Calculated properties

With a mean-field microkinetic model on RPBE//rev-vdW-DF2 (worse than guessing on published processes), we obtain for thermal ALD of Cu on Cu(111) from [CuI]3, then (CH3)3CNH2 (doses: 10 Pa for 2 s then 100 Pa for 10 s, with 5 s purges) (remark: this model missed its lab check; growth may be false or begin too cold, as the functionals may put it too far downhill; no growth of Cu) a net growth per cycle (GPC) of Cu at 100 °C of 0.00 atoms/nm² and a net growth per cycle (GPC) of Cu at 200 °C of 0.00 atoms/nm².